First-principles data

A vacancy of O next to interstitial H in monoclinic ZrO2 (space group P21/c) (charge -2, spin 1/2, on the O site with 4 Zr at a mean 2.21 Å, about C1 symmetry, nucleus: Zr with 6 O at 2.11 to 2.29 Å, with the most spin) was studied in DD-PBE0 on HSE06 geometries (remark: hardly checked against measurements for such a metal; much of the isotropic part may be the PAW potential's error; the isotropic part is numerically unsure by about 3 MHz; the orbital term is left out, and may be large; the isotropic part lacks core polarization), where its isotropic ⁹¹Zr hyperfine coupling a equals 36.9 MHz.